DFT (r2SCAN) gives cubic copper germanide [Pm-3m] a dimensionless electron–phonon coupling λel-ph of 0.330 and a 300 K electron mean free path of 13.02 nm.
DFT (r2SCAN) predicts that cubic CuAg [Fd-3m] (on the lattice of PdAg) has a dimensionless electron–phonon coupling λel-ph of 0.551 and a 300 K electron mean free path of 10.86 nm.
DFT (r2SCAN) gives cubic Rh2CuGa [Fm-3m] a dimensionless electron–phonon coupling λel-ph of 0.232 and a 300 K electron mean free path of 13.16 nm.
DFT-PBEsol predicts that MoRu2 [C2/c] has a dimensionless electron–phonon coupling λel-ph of 0.592 and a 300 K electron mean free path of 4.771 nm.